CaSb₂O₄ (space group C2/m) by Meep, on r²SCAN with the gap of HSE06 → ER of the wire-grid polarizer (WGP) at 193 nm 38.1 dB, WGP transmittance at 193 nm 29 %